First-principles data

In2Al3P2As3 (R3m), pressurized to 2 GPa
functional: MACE-MPA-0+D3(BJ) (machine-learned potential)
remark: without LO-TO splitting
top optical phonon: 432 cm-1

BaSiSb2 (P3m1)
functional: MACE-MPA-0 (machine-learned potential)
remark: without LO-TO splitting
top optical phonon: 315 cm-1

Mg2Pd (P6222)
functional: EAM (force field)
remark: doubtful: it relaxed to a cell whose proportions differ from the given one's by over 8%; without LO-TO splitting
top optical phonon: 296 cm-1

Co3Au3Sn2 (R3m)
functional: PET-OMat-S (machine-learned potential)
remark: without LO-TO splitting
top optical phonon: 213 cm-1

W2S3Se (P-3m1), -1.2% biaxial strain in the (0001) plane
functional: GFN1-xTB (tight binding)
remark: without LO-TO splitting
top optical phonon: 455 cm-1

BaSrZrTiO6 (Pmm2)
functional: GGA-PBEsol
remark: without LO-TO splitting
top optical phonon: 777 cm-1

Ge6SeTe5 (Cm)
functional: LDA
remark: without LO-TO splitting
top optical phonon: 185 cm-1

GeSi7 (Amm2)
functional: GGA-PBEsol
remark: without LO-TO splitting
top optical phonon: 500 cm-1

KBiHf2O6 (P4/mmm)
functional: MACE-MPA-0 (machine-learned potential)
remark: without LO-TO splitting
top optical phonon: 772 cm-1

half-Heusler TiPtGe
functional: GGA-PBEsol
remark: without LO-TO splitting
top optical phonon: 247 cm-1

Ti2W3CN4 (P3m1)
functional: PET-MAD-S 1.6 (machine-learned potential)
remark: without LO-TO splitting
top optical phonon: 666 cm-1

MgZnSe2 (R-3m), pressurized to 1.5 GPa
functional: GGA-PBE
remark: without LO-TO splitting
top optical phonon: 267 cm-1